Calculated properties

α-ferric oxide in R-3c, no. 167, share: 12 / HSE06 with 12% exact exchange / HSE06 gap at a Fock exchange fraction of 12% 1.93 eV [experimental value: band gap 2.2 eV (hematite, direct)]